clean (100) facet of the cubic polymorph of TaN (distorted structure), surface Ta atom (bonded to 5 N, and to Ru of the adsorbate; level with the adsorbate-free surface's top heavy atom) beside intact adsorbed Ru(EtCp)2, surface coverage 0.65 nm⁻² by r²SCAN on r²SCAN+rVV10 geometries (remark: the thin slab distorts; the surface is metastable, as it has a lower form; a lower magnetic state wasn't used; partly dissociated, with a bond stretched by over 18%; a bond of the surface opens) => ground-state Bader charge of Ta 1.89 e, final-state partial charge on Ta from Bader analysis, including the charge of the core hole 1.45 e
reaction Ru(CH2CHCHCH2)(PhEt)* → Ru(CH2CHCHCH2)* + PhEt* on Ru(0001) precovered with 10.1 H per nm², 1.59 nm² cell, PhEt: ethylbenzene by harmonic transition-state theory on r²SCAN+rVV10//rev-vdW-DF2 (remark: the same calculation in rev-vdW-DF2 missed its lab check on clean surfaces' barriers; an adsorbate's ring lies on the surface, and has nearly left its metal; the search may have missed a lower arrangement of the layer; may be too fast, as any rise to the separated fragments isn't counted) => log10 of the rate constant of the forward reaction in s⁻¹ at 200 °C 11.4, log10 of the rate constant of the forward reaction in s⁻¹ at 300 °C 11.8, log10 of the rate constant of the forward reaction in s⁻¹ at 400 °C 12.1
clean GaAs(110) surface, reaction AsH3(g) → AsH2* + H* (dissociative adsorption; AsH2 goes to the Al atom and H to the As atom) at two bonded surface atoms (bare Al and bare As), 1.35 nm² surface cell by RPBE//r²SCAN+rVV10 (remark: r2SCAN+rVV10 missed its lab check on barriers; a higher saddle may lie on the way) => forward reaction barrier from the adsorbed state 0.98 eV, transition-state energy relative to the separated reactants 0.77 eV, activation energy for the back reaction 0.53 eV
bare (1-102) surface of α-Al2O3, ordered monolayer of the sulfonic acid C10H5F17O3S (R-SO3H → RSO3* + H*, R = 1H,1H,2H,2H-perfluorodecyl, H* on a surface anion) by r²SCAN+rVV10 on rev-vdW-DF2 geometries (remark: not checked against measurements; a small difference, which magnifies errors) => ΔE per added molecule (2.05 → 2.74 molecules/nm², ΔE < 0 favorable) -4.4 eV, ΔE per added molecule (2.74 → 3.08 molecules/nm², ΔE < 0 favorable) -3.8 eV